Q: What does r2SCAN with a full core hole give for an O atom (neighbours Ga at 1.85 Å (which has 5 O), Zn at 1.89 Å (4 O), Zn at 1.97 Å (4 O), Zn at 2.14 Å (4 O)) in Ga-Zn-O in the amorphous phase (Ga:Zn at. ratio 1:5) (non-defective cell, melt-quench realization 6, spectrum broadened by 1 eV, photon energies calibrated using the experimental ZnO peak) (remark: such values missed their lab check; a learned potential made the glass)?
A: The E_onset (O K-edge, σ = 0.25 Mb) is 532.67 eV, the E_centroid (O K-edge XAS, 528–548 eV) is 538.86 eV, the O K-edge XANES peak energy (peak 1 of 2) is 535.6 eV and the energy of the 2nd of 2 maxima in the oxygen K-edge X-ray absorption spectrum is 540.5 eV.

Task: estimate the r2SCAN with half a core hole result for an O atom (neighbours Ga at 1.91 Å (which has 5 O), In at 2.08 Å (5 O), In at 2.12 Å (6 O)) in a-InGaZnO (In:Ga:Zn = 3:2:1) (non-defective cell, melt-quench realization 3, spectrum broadened by 1 eV, photon energies calibrated using the experimental ZnO peak) (remark: such values missed their lab check; a learned potential made the glass).
Answer: E_onset (O K-edge, σ = 0.25 Mb) 531.53 eV, E_centroid (O K-edge XAS, 528–548 eV) 538.87 eV, O K-edge XANES peak energy (peak 1 of 3) 533.6 eV, energy of the 2nd of 3 maxima in the oxygen K-edge X-ray absorption spectrum 537.4 eV and O K-edge absorption peak energy (3rd of 3 peaks) 540.7 eV

Q: What does r2SCAN with half a core hole give for an O atom (of a hydroxyl; neighbours Zn at 2.05 Å (which has 4 O), Zn at 2.12 Å (4 O), In at 2.25 Å (6 O); H at 0.971 Å; 0.97 Å from the defect) at interstitial H (charge +1; as a hydroxyl; nearest metals Zn at 2.4 Å, Zn at 2.5 Å, In at 2.7 Å, In at 2.7 Å and Zn at 3.0 Å) in In-Zn-O in the amorphous phase (In:Zn at. ratio 1:2) (1 eV line broadening, absolute energy scale set by the measured peak of ZnO) (remark: such values missed their lab check; a learned potential made the glass)?
A: The E_onset (O K-edge, σ = 0.25 Mb) is 533.89 eV, the E_centroid (O K-edge XAS, 528–548 eV) is 539.83 eV, the O K-edge XANES peak energy (peak 1 of 2) is 536.9 eV and the energy of the 2nd of 2 maxima in the oxygen K-edge X-ray absorption spectrum is 539.5 eV.

Q: What does r2SCAN with a full core hole give for an O atom (neighbours Zn at 2.00 Å (which has 5 O), Zn at 2.02 Å (5 O), Zn at 2.05 Å (4 O), In at 2.18 Å (5 O)) in a-InGaZnO4 (cooling rate 3 K/ps) (non-defective cell, melt-quench realization 5, spectrum broadened by 1 eV, photon energies calibrated using the experimental ZnO peak) (remark: such values missed their lab check; a learned potential made the glass)?
A: The E_onset (O K-edge, σ = 0.25 Mb) is 531.70 eV, the E_centroid (O K-edge XAS, 528–548 eV) is 538.52 eV, the O K-edge XANES peak energy (peak 1 of 3) is 533.9 eV, the energy of the 2nd of 3 maxima in the oxygen K-edge X-ray absorption spectrum is 538.1 eV and the O K-edge absorption peak energy (3rd of 3 peaks) is 545.3 eV.

Task: estimate the r2SCAN with half a core hole result for a random O atom in amorphous In-Ga oxide (In:Ga = 3:1) (defect-free) (remark: such values missed their lab check; a learned potential made the glass).
Answer: mean O K-edge absorption onset over the 11 sites bonded to 3 In (cross-section threshold 0.25 Mb, 1 eV broadening, calibrated to the measured ZnO peak) 531.25 eV, average O K-edge XAS onset for the 16 atoms with 3 In and 1 Ga nearest neighbors (σ_abs = 0.25 Mb, 1 eV broadening, calibrated against the measured peak of ZnO) 532.01 eV, mean O K-edge absorption onset over the 11 sites bonded to 4 In (cross-section threshold 0.25 Mb, 1 eV broadening, calibrated to the measured ZnO peak) 531.50 eV, average O K-edge XAS onset for the 8 atoms with 1 In and 2 Ga nearest neighbors (σ_abs = 0.25 Mb, 1 eV broadening, calibrated against the measured peak of ZnO) 532.29 eV, site-averaged O K-edge XANES centroid (64 sites, range 528–548 eV, broadening 1 eV, aligned to the experimental ZnO peak) 538.60 eV and O K-edge absorption centroid (528–548 eV, 1 eV broadening, calibrated to the measured ZnO peak, minimum over 64 sites) 538.01 eV

Q: What does r2SCAN with half a core hole give for an O atom (neighbours Ga at 1.91 Å (which has 4 O), Zn at 2.02 Å (4 O), Zn at 2.05 Å (4 O), In at 2.15 Å (5 O)) in a-InGaZnO (In:Ga:Zn = 2:2:1) (non-defective cell, melt-quench realization 8, spectrum broadened by 1 eV, photon energies calibrated using the experimental ZnO peak) (remark: such values missed their lab check; a learned potential made the glass)?
A: The E_onset (O K-edge, σ = 0.25 Mb) is 532.20 eV, the E_centroid (O K-edge XAS, 528–548 eV) is 538.86 eV, the O K-edge XANES peak energy (peak 1 of 4) is 534.4 eV, the energy of the 2nd of 4 maxima in the oxygen K-edge X-ray absorption spectrum is 538.8 eV, the O K-edge absorption peak energy (3rd of 4 peaks) is 540.8 eV and the O K-edge XANES peak energy (peak 4 of 4) is 545.4 eV.

Q: What does r2SCAN with half a core hole give for an O atom (neighbours Ga at 1.79 Å (which has 4 O), Ga at 1.83 Å (4 O), Zn at 1.96 Å (4 O)) in Ga-Zn-O in the amorphous phase (Ga:Zn at. ratio 2:1) (non-defective cell, melt-quench realization 4, spectrum broadened by 1 eV, photon energies calibrated using the experimental ZnO peak) (remark: such values missed their lab check; a learned potential made the glass)?
A: The E_onset (O K-edge, σ = 0.25 Mb) is 533.20 eV, the E_centroid (O K-edge XAS, 528–548 eV) is 539.45 eV, the O K-edge XANES peak energy (peak 1 of 2) is 537.3 eV and the energy of the 2nd of 2 maxima in the oxygen K-edge X-ray absorption spectrum is 542.8 eV.

Task: estimate the LAK with a full core hole on r2SCAN geometries result for the mean spectrum of 8 random O atoms in a-InGaZnO (In:Ga:Zn = 1:3:2) (non-defective cell, melt-quench realization 7, spectrum broadened by 1 eV, photon energies calibrated using the experimental ZnO peak) (remark: such values missed their lab check; a learned potential made the glass).
Answer: E_onset (O K-edge, σ = 0.25 Mb) 532.49 eV, E_centroid (O K-edge XAS, 528–548 eV) 538.72 eV, O K-edge XANES peak energy (peak 1 of 2) 534.9 eV and energy of the 2nd of 2 maxima in the oxygen K-edge X-ray absorption spectrum 537.5 eV

Task: estimate the r2SCAN with half a core hole result for an O atom (neighbours Zn at 1.99 Å (which has 4 O), In at 2.11 Å (6 O), Zn at 2.16 Å (5 O), In at 2.20 Å (6 O)) in In-Zn-O in the amorphous phase (In:Zn at. ratio 1:3) (defect-free, quenched sample 5, rearranged to a lower-energy structure, broadened by 1 eV, energy axis aligned to the experimental ZnO peak) (remark: such values missed their lab check; a learned potential made the glass).
Answer: E_onset (O K-edge, σ = 0.25 Mb) 531.64 eV, E_centroid (O K-edge XAS, 528–548 eV) 538.22 eV, O K-edge XANES peak energy (peak 1 of 2) 533.3 eV and energy of the 2nd of 2 maxima in the oxygen K-edge X-ray absorption spectrum 538.0 eV

Q: What does LAK with a full core hole on r2SCAN geometries give for an O atom (neighbours Zn at 1.96 Å (which has 4 O), Zn at 1.97 Å (4 O), Zn at 2.02 Å (5 O), In at 2.14 Å (6 O)) in In-Zn-O in the amorphous phase (In:Zn at. ratio 1:5) (non-defective cell, melt-quench realization 5, spectrum broadened by 1 eV, photon energies calibrated using the experimental ZnO peak) (remark: such values missed their lab check; a learned potential made the glass)?
A: The E_onset (O K-edge, σ = 0.25 Mb) is 532.12 eV, the E_centroid (O K-edge XAS, 528–548 eV) is 538.61 eV, the O K-edge XANES peak energy (peak 1 of 3) is 534.7 eV, the energy of the 2nd of 3 maxima in the oxygen K-edge X-ray absorption spectrum is 537.4 eV and the O K-edge absorption peak energy (3rd of 3 peaks) is 546.5 eV.

Q: What does r2SCAN with a full core hole give for an O atom (neighbours Ga at 1.90 Å (which has 4 O), Ga at 1.93 Å (4 O), Ga at 1.97 Å (4 O); 1.5 Å from the defect) at an O vacancy (charge +2; the missing O was bonded to 3 Ga; nearest metals Ga at 1.4 Å, Ga at 2.2 Å, Ga at 2.4 Å, Ga at 3.4 Å and Ga at 3.5 Å) in In-Ga-O in the amorphous phase (In:Ga at. ratio 1:5) (1 eV line broadening, absolute energy scale set by the measured peak of ZnO) (remark: such values missed their lab check; a learned potential made the glass; the structure isn't a minimum in HSE06; includes a lasting rearrangement of the glass)?
A: The E_onset (O K-edge, σ = 0.25 Mb) is 532.72 eV, the E_centroid (O K-edge XAS, 528–548 eV) is 538.47 eV, the O K-edge XANES peak energy (peak 1 of 3) is 535.2 eV, the energy of the 2nd of 3 maxima in the oxygen K-edge X-ray absorption spectrum is 537.5 eV and the O K-edge absorption peak energy (3rd of 3 peaks) is 546.0 eV.

Q: What does r2SCAN with a full core hole give for an O atom (of a hydroxyl; neighbours Ga at 2.05 Å (which has 6 O), Ga at 2.12 Å (5 O), Ga at 2.19 Å (5 O); H at 0.979 Å; 0.98 Å from the defect) at interstitial H (charge +1; as a hydroxyl; nearest metals Ga at 2.5 Å, Ga at 2.5 Å, Ga at 2.6 Å, Ga at 2.8 Å and Ga at 2.8 Å) in a-Ga2O3 (1 eV line broadening, absolute energy scale set by the measured peak of ZnO) (remark: such values missed their lab check; a learned potential made the glass)?
A: The E_onset (O K-edge, σ = 0.25 Mb) is 534.30 eV, the E_centroid (O K-edge XAS, 528–548 eV) is 539.46 eV and the position of the only O K-edge absorption peak is 536.6 eV.

Task: estimate the LAK with a full core hole on r2SCAN geometries result for an O atom (neighbours In at 2.09 Å (which has 5 O), In at 2.15 Å (7 O), Zn at 2.17 Å (5 O), In at 2.18 Å (5 O)) in amorphous In-Ga-Zn oxide (In:Ga:Zn = 3:1:2) (defect-free, quenched sample 7, 1 eV broadening, energy scale calibrated to ZnO's measured peak) (remark: such values missed their lab check; a learned potential made the glass).
Answer: E_onset (O K-edge, σ = 0.25 Mb) 531.69 eV, E_centroid (O K-edge XAS, 528–548 eV) 538.18 eV, O K-edge XANES peak energy (peak 1 of 3) 533.3 eV, energy of the 2nd of 3 maxima in the oxygen K-edge X-ray absorption spectrum 536.5 eV and O K-edge absorption peak energy (3rd of 3 peaks) 538.4 eV

Q: What does r2SCAN with half a core hole give for an O atom (neighbours In at 2.10 Å (which has 6 O), In at 2.24 Å (6 O), In at 2.31 Å (6 O), In at 2.31 Å (6 O)) in a-In2O3 (non-defective cell, melt-quench realization 5, spectrum broadened by 1 eV, photon energies calibrated using the experimental ZnO peak) (remark: such values missed their lab check; a learned potential made the glass)?
A: The E_onset (O K-edge, σ = 0.25 Mb) is 531.42 eV, the E_centroid (O K-edge XAS, 528–548 eV) is 538.17 eV, the O K-edge XANES peak energy (peak 1 of 2) is 533.6 eV and the energy of the 2nd of 2 maxima in the oxygen K-edge X-ray absorption spectrum is 537.6 eV.

Q: What does r2SCAN with half a core hole give for an O atom (neighbours Ga at 1.88 Å (which has 4 O), Zn at 1.94 Å (4 O), Zn at 1.95 Å (4 O), Ga at 2.32 Å (5 O)) in amorphous Ga-Zn oxide (Ga:Zn = 1:1) (defect-free, quenched sample 5, 1 eV broadening, energy scale calibrated to ZnO's measured peak) (remark: such values missed their lab check; a learned potential made the glass)?
A: The E_onset (O K-edge, σ = 0.25 Mb) is 532.44 eV, the E_centroid (O K-edge XAS, 528–548 eV) is 539.16 eV, the O K-edge XANES peak energy (peak 1 of 3) is 534.5 eV, the energy of the 2nd of 3 maxima in the oxygen K-edge X-ray absorption spectrum is 540.5 eV and the O K-edge absorption peak energy (3rd of 3 peaks) is 543.1 eV.

Task: estimate the r2SCAN with half a core hole result for an O atom (neighbours Zn at 2.01 Å (which has 4 O), In at 2.09 Å (6 O), In at 2.13 Å (6 O), In at 2.35 Å (6 O)) in In-Zn-O in the amorphous phase (In:Zn at. ratio 5:1) (non-defective cell, melt-quench realization 1, spectrum broadened by 1 eV, photon energies calibrated using the experimental ZnO peak) (remark: such values missed their lab check; a learned potential made the glass).
Answer: E_onset (O K-edge, σ = 0.25 Mb) 531.81 eV, E_centroid (O K-edge XAS, 528–548 eV) 538.27 eV, O K-edge XANES peak energy (peak 1 of 2) 533.6 eV and energy of the 2nd of 2 maxima in the oxygen K-edge X-ray absorption spectrum 538.2 eV

Q: What does LAK with a full core hole on r2SCAN geometries give for an O atom (neighbours In at 2.14 Å (which has 5 O), In at 2.15 Å (5 O), In at 2.17 Å (7 O), In at 2.18 Å (6 O)) in amorphous In-Ga-Zn oxide (In:Ga:Zn = 10:1:1) (defect-free, quenched sample 6, rearranged to a lower form, 1 eV broadening, energy scale calibrated to ZnO's measured peak) (remark: such values missed their lab check; a learned potential made the glass)?
A: The E_onset (O K-edge, σ = 0.25 Mb) is 531.92 eV, the E_centroid (O K-edge XAS, 528–548 eV) is 538.36 eV, the O K-edge XANES peak energy (peak 1 of 2) is 533.7 eV and the energy of the 2nd of 2 maxima in the oxygen K-edge X-ray absorption spectrum is 537.6 eV.

Task: estimate the r2SCAN with a full core hole result for an O atom (neighbours Ga at 1.90 Å (which has 4 O), Ga at 1.93 Å (4 O), Ga at 1.94 Å (5 O)) in amorphous In-Ga-Zn oxide (In:Ga:Zn = 1:4:1) (defect-free, quenched sample 7, 1 eV broadening, energy scale calibrated to ZnO's measured peak) (remark: such values missed their lab check; a learned potential made the glass).
Answer: E_onset (O K-edge, σ = 0.25 Mb) 532.77 eV, E_centroid (O K-edge XAS, 528–548 eV) 538.76 eV, O K-edge XANES peak energy (peak 1 of 3) 534.9 eV, energy of the 2nd of 3 maxima in the oxygen K-edge X-ray absorption spectrum 536.5 eV and O K-edge absorption peak energy (3rd of 3 peaks) 540.8 eV

Q: What does r2SCAN with half a core hole give for an O atom (neighbours Ga at 1.87 Å (which has 4 O), Ga at 1.89 Å (4 O), Ga at 1.93 Å (4 O); 1.67 Å from the defect) at an O vacancy (charge +2; the missing O was bonded to 1 In and 2 Ga; nearest metals Ga at 2.0 Å, Ga at 2.1 Å, In at 2.2 Å, Ga at 3.3 Å and Ga at 3.5 Å) in amorphous In-Ga oxide (In:Ga = 1:2) (1 eV broadening, energy scale calibrated to ZnO's measured peak) (remark: such values missed their lab check; a learned potential made the glass)?
A: The E_onset (O K-edge, σ = 0.25 Mb) is 533.34 eV, the E_centroid (O K-edge XAS, 528–548 eV) is 539.15 eV and the position of the only O K-edge absorption peak is 537.2 eV.

Task: estimate the r2SCAN with a full core hole result for an O atom (neighbours Ga at 1.84 Å (which has 4 O), Ga at 1.86 Å (4 O), In at 2.16 Å (5 O); 3.61 Å from the defect) at an O vacancy (charge +2; the missing O was bonded to 1 In and 2 Ga; nearest metals Ga at 1.8 Å, In at 1.9 Å, Ga at 2.9 Å, Ga at 3.2 Å and In at 3.7 Å) in In-Ga-O in the amorphous phase (In:Ga at. ratio 1:1) (1 eV line broadening, absolute energy scale set by the measured peak of ZnO) (remark: such values missed their lab check; a learned potential made the glass).
Answer: E_onset (O K-edge, σ = 0.25 Mb) 532.42 eV, E_centroid (O K-edge XAS, 528–548 eV) 538.82 eV, O K-edge XANES peak energy (peak 1 of 3) 534.0 eV, energy of the 2nd of 3 maxima in the oxygen K-edge X-ray absorption spectrum 537.2 eV and O K-edge absorption peak energy (3rd of 3 peaks) 539.4 eV

Task: estimate the r2SCAN with half a core hole result for an O atom (neighbours Ga at 1.86 Å (which has 4 O), Ga at 2.08 Å (4 O), In at 2.13 Å (5 O), In at 2.47 Å (6 O); 2.46 Å from the defect) at an O vacancy (charge 0; the missing O was bonded to 1 In and 2 Ga; nearest metals In at 1.8 Å, Ga at 1.8 Å, Ga at 2.7 Å, Ga at 3.0 Å and In at 3.6 Å) in In-Ga-O in the amorphous phase (In:Ga at. ratio 2:1) (1 eV line broadening, absolute energy scale set by the measured peak of ZnO) (remark: such values missed their lab check; a learned potential made the glass; the structure isn't a minimum in HSE06; it may ionize in a larger cell).
Answer: E_onset (O K-edge, σ = 0.25 Mb) 531.61 eV, E_centroid (O K-edge XAS, 528–548 eV) 538.63 eV, O K-edge XANES peak energy (peak 1 of 4) 533.4 eV, energy of the 2nd of 4 maxima in the oxygen K-edge X-ray absorption spectrum 535.6 eV, O K-edge absorption peak energy (3rd of 4 peaks) 538.2 eV and O K-edge XANES peak energy (peak 4 of 4) 540.4 eV

Q: What does r2SCAN with a full core hole give for an O atom (neighbours Ga at 1.82 Å (which has 4 O), Zn at 1.93 Å (4 O), Zn at 1.93 Å (5 O)) in a-InGaZnO (In:Ga:Zn = 1:3:6) (non-defective cell, melt-quench realization 6, spectrum broadened by 1 eV, photon energies calibrated using the experimental ZnO peak) (remark: such values missed their lab check; a learned potential made the glass)?
A: The E_onset (O K-edge, σ = 0.25 Mb) is 532.22 eV, the E_centroid (O K-edge XAS, 528–548 eV) is 538.86 eV, the O K-edge XANES peak energy (peak 1 of 3) is 534.6 eV, the energy of the 2nd of 3 maxima in the oxygen K-edge X-ray absorption spectrum is 537.8 eV and the O K-edge absorption peak energy (3rd of 3 peaks) is 543.8 eV.

Task: estimate the r2SCAN with a full core hole result for an O atom (neighbours Ga at 1.83 Å (which has 5 O), Ga at 1.89 Å (5 O), In at 2.24 Å (6 O)) in a-InGaZnO (In:Ga:Zn = 1:2:1) (non-defective cell, melt-quench realization 8, spectrum broadened by 1 eV, photon energies calibrated using the experimental ZnO peak) (remark: such values missed their lab check; a learned potential made the glass).
Answer: E_onset (O K-edge, σ = 0.25 Mb) 532.39 eV, E_centroid (O K-edge XAS, 528–548 eV) 538.48 eV, O K-edge XANES peak energy (peak 1 of 2) 533.9 eV and energy of the 2nd of 2 maxima in the oxygen K-edge X-ray absorption spectrum 536.8 eV

Task: estimate the r2SCAN with half a core hole result for an O atom (neighbours In at 2.13 Å (which has 5 O), In at 2.14 Å (5 O), In at 2.14 Å (5 O), In at 2.38 Å (6 O)) in In-Zn-O in the amorphous phase (In:Zn at. ratio 2:1) (defect-free, quenched sample 7, rearranged to a lower-energy structure, broadened by 1 eV, energy axis aligned to the experimental ZnO peak) (remark: such values missed their lab check; a learned potential made the glass).
Answer: E_onset (O K-edge, σ = 0.25 Mb) 531.56 eV, E_centroid (O K-edge XAS, 528–548 eV) 538.34 eV, O K-edge XANES peak energy (peak 1 of 3) 533.4 eV, energy of the 2nd of 3 maxima in the oxygen K-edge X-ray absorption spectrum 537.5 eV and O K-edge absorption peak energy (3rd of 3 peaks) 545.3 eV

Q: What does LAK with a full core hole on r2SCAN geometries give for an O atom (neighbours Ga at 1.86 Å (which has 5 O), Ga at 1.87 Å (5 O), Ga at 2.06 Å (5 O), Zn at 2.43 Å (5 O)) in Ga-Zn-O in the amorphous phase (Ga:Zn at. ratio 5:1) (non-defective cell, melt-quench realization 5, spectrum broadened by 1 eV, photon energies calibrated using the experimental ZnO peak) (remark: such values missed their lab check; a learned potential made the glass)?
A: The E_onset (O K-edge, σ = 0.25 Mb) is 532.43 eV, the E_centroid (O K-edge XAS, 528–548 eV) is 539.03 eV, the O K-edge XANES peak energy (peak 1 of 2) is 534.0 eV and the energy of the 2nd of 2 maxima in the oxygen K-edge X-ray absorption spectrum is 541.1 eV.